Calculated properties

With r2SCAN ΔSCF on r2SCAN+rVV10 geometries, we obtain for a surface Ta atom (bonded to 5 N, and to O of the adsorbate; 0.2 Å below the adsorbate-free surface's top heavy atom) beside intact adsorbed MoOCl4 on clean cubic TaN(100) in a distorted geometry (coverage 0.65 per nm²) (remark: its lab check passed, but had no case like this; the thin slab distorts; the surface is metastable, as it has a lower form; partly dissociated, with a bond stretched by over 18%; the slab is probably too thin, so it may be 0.4 eV off; its calibration, in a metal, may not carry over; at best metastable, as a reacted form is lower) a Ta 4f7/2 binding energy (referenced to the Fermi level, calibrated to one measured line) of 24.27 eV.
Calculations on Pt on Al's site in YAl3N4 (Cm) (an ordered alloy, on the 2a site with 4 N neighbours at a mean 1.95 Å, with the pure elements as reservoirs) with rev-vdW-DF2 with HSE06 band edges (remark: not checked against measurements) yield an energy of defect formation with the Fermi level at the gap centre of 5.87 eV and a ground-state defect charge for E_F − E_V = E_g/2 of 0.00 e.
With r2SCAN ΔSCF on r2SCAN+rVV10 geometries, we obtain for a surface Hf atom (bonded to 6 O, and to Co of the adsorbate; 1.1 Å below the adsorbate-free surface's top heavy atom) beside intact adsorbed CoCp(CO)2 on bare monoclinic-phase HfO2 (001) substrate (coverage 0.95 per nm²) (remark: its lab check passed, but had no case like this; the surface is metastable, as it has a lower form; a bond of the surface opens; less sure, as electrons probably drifted into a level that the hole pulls down; less sure for a transition metal in a compound) a Hf 4f7/2 binding energy shift relative to the substrate peak of -0.30 eV and a relaxation contribution to the Hf 4f7/2 chemical shift with respect to the substrate peak of -0.18 eV.
Calculations on an In atom (bonded to 6 O; 3.61 Å from the defect) at interstitial H (charge -1; as a hydroxyl; nearest metals Ga at 2.2 Å, Zn at 2.4 Å, Zn at 2.5 Å, Ga at 2.5 Å and Zn at 2.6 Å) in amorphous In-Ga-Zn oxide (In:Ga:Zn = 1:2:1) with LAK on r2SCAN geometries (remark: such values missed their lab check, which had only other elements; a learned potential made the glass; metals trap two of the electrons, and in HSE06 such forms are almost never as stable as charge +1; includes a lasting rearrangement of the glass) yield a ¹¹⁵In quadrupolar coupling constant C_Q of 87 MHz.